{"formula": "HfRh5", "sg": "Cmmm", "case": "-1.5% biaxial strain in the (100) plane", "xc": "PET-OMAD-S (machine-learned potential)", "E_strain [meV per atom]": 7.771, "average of the two in-plane principal stresses (tension taken as positive) [GPa]": -5.906}
{"formula": "tetragonal ordered HfIn0.8Al0.2", "sg": "P4/mmm, tetragonal", "xc": "DFT-PBEsol", "average volume per atom [A^3/atom]": 20}
{"formula": "orthorhombic B4V", "sg": "Immm, orthorhombic", "xc": "RPA@PBEsol", "remark": "doubtful: it includes the strain energy of another functional's geometry", "formation enthalpy [eV per atom]": -0.3}
{"formula": "tetragonal P5ScY4", "sg": "I4/m, tetragonal", "xc": "OFR2", "average DOS within approximately ±0.2 eV of the Fermi level [states/eV per atom]": 0.101}
{"formula": "hexagonal AgC2GeMo4", "sg": "P-6m2, hexagonal", "xc": "DFT (r2SCAN)", "formation enthalpy [eV per atom]": 0.0}
{"formula": "orthorhombic AsCd2Cs4Mg2Sb3", "sg": "Fmm2, orthorhombic", "case": "under 1.5 GPa", "xc": "DFT-PBEsol", "remark": "doubtful: the gap is so narrow that the bands may be inverted", "average electron effective mass [m_0]": 0.20}
{"formula": "monoclinic BiCa2MnO6", "sg": "C2/m, monoclinic", "xc": "MACE-MPA-0 (machine-learned potential)", "incompressibility [GPa]": 112}
{"formula": "hexagonal Ga2Gd", "sg": "P6/mmm, hexagonal", "case": "[1-100] axis strained uniaxially by +2%", "xc": "DFT-PBEsol", "lattice parameter along the a axis [Å]": 4.248, "unit-cell edge length c [Å]": 4.037, "crystallographic density Dx [g/cm3]": 7.901, "average nearest-neighbour interatomic distance [Å]": 2.672, "d_min(Ga–first shell) [Å]": 2.432, "longest Ga bond length in the first coordination shell [Å]": 2.452, "experiment": "unstrained Ga2Gd (AlB2 type, P6/mmm): a = 4.221, c = 4.141 Å (X-ray diffraction)"}